{"formula": "rock salt PbSe", "case": "Ge_Pb center", "xc": "HSE", "minimum Ge–Se interatomic distance in charge state 0 [Å]": 2.61, "Ge dopant offset from the lattice site at q = 0 [Å]": 0.31}